Calculated properties

At the rev-vdW-DF2 level, the step Ir(acac)(CO)2* → Ir(CO)2* + acac* on an Ir(211) slab carrying 7.7 preadsorbed NH per nm² (1.82 nm² cell, acac: acetylacetonate) shows a stretched Ir-O bond length in the TS geometry (bond breaking) of 2.94 Å, an imaginary frequency of the transition state (magnitude, rigid slab) of 56 1/cm, a q_Bader(ads) at the TS of -1.02 e and a zero-point vibrational energy correction to the forward reaction barrier of -0.01 eV.